Calculated properties

formula  system  theory  remark  calculated electronic band gap [eV]
perovskite SrTiO₃/BaTiO₃ (001) superlattice  1 and 3 cation planes in turn, stress-free, space group Cm  DD-PBE0 on r2SCAN+rVV10 geometries  not checked against measurements  3.68